DFT results

When Co2Se2BrCl (space group Pmm2) is calculated with r²SCAN+rVV10 (remark: the magnetic order is undecided), the magnetic moment is 0.01 Bohr magnetons per atom. We ran r²SCAN, harmonic on Ta₂SrO₆ (space group P4/mmm, no. 123) and found that its min ω_opt(Γ) (r2SCAN, < 0 if imaginary) is 64 1/cm, its highest Γ-point phonon frequency without LO-TO splitting (r2SCAN) is 906 1/cm, its lowest phonon frequency at cell-doubling wave vectors from r2SCAN (negative values denote imaginary modes) is 31 1/cm, its max. imag. phonon freq. (r2SCAN, listed as negative, 0 if none) is 0 1/cm, its ω_max (r2SCAN) is 994 1/cm and its average phonon frequency (r2SCAN) is 335 1/cm. We ran DFT-PBE on ScB₂C₄ (space group Pmc2₁, no. 26) and found that its cell volume per atom is 9.3 Å³/atom. We ran DFT-PBE on Sm₃O₄Br (space group Cmcm, no. 63) and found that its cell volume per atom is 19.1 Å³/atom. When NaGeOsO₆ (space group P312, no. 149) is calculated with DFT-r2SCAN, the cell volume per atom is 12.5 Å³/atom. When PtTl₂Br₄ (space group P4/mmm, no. 123) is calculated with r²SCAN+rVV10, the ρ is 6.60 g/cm³, the E_hull (compound itself excluded from the hull) is 51 meV/atom and the cohesive energy per atom is 3.06 eV atom⁻¹. We ran DFT-r2SCAN on Pt₃Cd₂O₈ (space group C2/m, no. 12) and found that its magnetic moment is 0.00 Bohr magnetons per atom. When Ta₂Sr₂Ba₂O₉ (space group P3̄m1, no. 164) is calculated with DFT-HSE06, the calculated minimum direct band gap is 5.12 eV, the ρ is 6.89 g/cm³ and the E_hull (compound itself excluded from the hull) is 31 meV/atom. When elpasolite YNaCs₂F₆ (space group Fm3̄m, no. 225) is calculated with DFT-HSE06, the calculated bandgap energy is 9.30 eV. We ran r²SCAN+U on Ba3Ni2TaO9 (space group Cm) and found that its cell volume per atom is 13.7 Å³/atom. When Tc₂RbO₃F₃ (space group Fdd2, no. 43) is calculated with a study of an altermagnet's splitting in HSE06 (with r²SCAN+rVV10's k-mesh correction) (remark: from a coarse k-mesh), the average altermagnetic spin splitting (HSE06) is 0.013 eV. We ran a study of an altermagnet's splitting in HSE06 (with r²SCAN+U's k-mesh correction) on ZnFe₃O₁₀P₂ (space group C2, no. 5) (remark: from a coarse k-mesh) and found that its average altermagnetic spin splitting (HSE06) is 0.296 eV. When ZrMgF₆ (space group Fm3̄m, no. 225) is calculated with DFT-r2SCAN, the formation energy is -3.97 eV atom⁻¹. We ran DFT-r2SCAN on InPt₂Y₂ (space group Cmmm, no. 65) (nonmagnetic calculation) and found that its ρ is 9.96 g/cm³, its cohesive energy per atom is 5.55 eV atom⁻¹ and its N(E_F) is 0.47 per eV per atom. When Fe₂NiO₄ (space group R3m, no. 160) is calculated with DFT-r2SCAN, the ρ is 5.35 g/cm³, the E_hull (compound itself excluded from the hull) is 84 meV/atom and the cohesive energy per atom is 5.12 eV atom⁻¹. In the lab, Fe2NiO4 (trevorite, spinel, Fd-3m) shows a density of 5.165 g/cm³ (natural mineral). We ran r²SCAN+rVV10 on TaSCl (space group P63mc) and found that its magnetic moment is 0.00 Bohr magnetons per atom.